First-principles data

Al4C3(0001) with a Ni2Si(100) overlayer was studied in r2SCAN+rVV10, where its smallest cross-interface atomic separation equals 2.04 Å and its interfacial dipole shift equals 1.08 eV.
P63/mmc PdTe(10-10) on Fm-3m CrN(100) was studied in r2SCAN+rVV10, where its smallest cross-interface atomic separation equals 2.74 Å and its interfacial dipole shift equals 1.01 eV.
Within r2SCAN+rVV10, CaF2(110) with a W2B(001) overlayer is found to have a smallest cross-interface atomic separation of 2.06 Å and an interfacial dipole shift of 2.64 eV.
AlGaAs2(100) [zincblende (110)] with a Nb5Se4(100) overlayer was studied in r2SCAN+rVV10, where its smallest cross-interface atomic separation equals 2.46 Å and its interfacial dipole shift equals -0.58 eV.
Within r2SCAN+rVV10, Pnnm FeP2(010) on P3121 AlAsO4(01-12) is found to have a smallest cross-interface atomic separation of 1.54 Å.
CaMg2N2(0001) with a Ru(0001) overlayer was studied in r2SCAN+rVV10, where its smallest cross-interface atomic separation equals 2.73 Å and its interfacial dipole shift equals 2.14 eV.
LaYO3(100) with a Ta(100) overlayer was studied in r2SCAN+rVV10, where its smallest cross-interface atomic separation equals 1.99 Å and its interfacial dipole shift equals 1.80 eV.
Within r2SCAN+rVV10, ZrS3(001) with a W2C(010) overlayer is found to have a smallest cross-interface atomic separation of 2.25 Å and an interfacial dipole shift of -0.27 eV.
ZnV2O6(001) with a TaNi3(100) overlayer was studied in r2SCAN+rVV10, where its smallest cross-interface atomic separation equals 1.98 Å and its interfacial dipole shift equals 0.21 eV.
Within r2SCAN+rVV10, BeO(11-20) with a Cr2AlC(0001) overlayer is found to have a smallest cross-interface atomic separation of 2.07 Å and an interfacial dipole shift of 1.45 eV.
CsHgF3(100) with a ZrSiS(001) overlayer was studied in r2SCAN+rVV10, where its smallest cross-interface atomic separation equals 2.04 Å and its interfacial dipole shift equals 0.20 eV.
Within r2SCAN+rVV10, Fm-3m Pd(111) on R-3m RbErS2(10-14) is found to have a smallest cross-interface atomic separation of 2.39 Å and an interfacial dipole shift of 2.06 eV.
Mg3Sb2(0001) with a TiAl3(001) overlayer was studied in r2SCAN+rVV10, where its smallest cross-interface atomic separation equals 2.80 Å and its interfacial dipole shift equals 1.53 eV.
Within r2SCAN+rVV10, Cs2Se3(010) with a CoS2(100) overlayer is found to have a smallest cross-interface atomic separation of 3.47 Å and an interfacial dipole shift of 2.12 eV.
BiTaO4(100) with an YCu5(10-10) overlayer was studied in r2SCAN+rVV10, where its smallest cross-interface atomic separation equals 2.06 Å.
FeP2(010) with a TaSi2(0001) overlayer was studied in r2SCAN+rVV10, where its smallest cross-interface atomic separation equals 2.34 Å and its interfacial dipole shift equals -0.83 eV.
Within r2SCAN+rVV10, I4/mcm Mo2B(101) on F-43m ZnS(110) is found to have a smallest cross-interface atomic separation of 2.12 Å and an interfacial dipole shift of -0.62 eV.
Within r2SCAN+rVV10, InGaP2(100) [zincblende (110)] with a TbTe(100) overlayer is found to have a smallest cross-interface atomic separation of 2.68 Å and an interfacial dipole shift of -1.21 eV.
Cmcm Zr3AlN(010) on Cmc21 Sr2Nb2O7(010) was studied in r2SCAN+rVV10, where its smallest cross-interface atomic separation equals 2.02 Å and its interfacial dipole shift equals 0.39 eV.
Within r2SCAN+rVV10, SrBi2Ta2O9(110) with a Sr2Ru3O10(100) overlayer is found to have a smallest cross-interface atomic separation of 2.00 Å and an interfacial dipole shift of -1.53 eV.
Si(111) with a NiSi2(111) overlayer was studied in r2SCAN+rVV10, where its smallest cross-interface atomic separation equals 2.34 Å.
CdAs2(110) with a MoP(0001) overlayer was studied in r2SCAN+rVV10, where its smallest cross-interface atomic separation equals 2.50 Å and its interfacial dipole shift equals -0.08 eV.
Rb2CaH4(001) with a Mo2B(101) overlayer was studied in r2SCAN+rVV10, where its smallest cross-interface atomic separation equals 1.91 Å and its interfacial dipole shift equals 2.92 eV.
GdGaO3(001) with a ScB2(10-11) overlayer was studied in r2SCAN+rVV10, where its smallest cross-interface atomic separation equals 1.46 Å and its interfacial dipole shift equals 0.26 eV.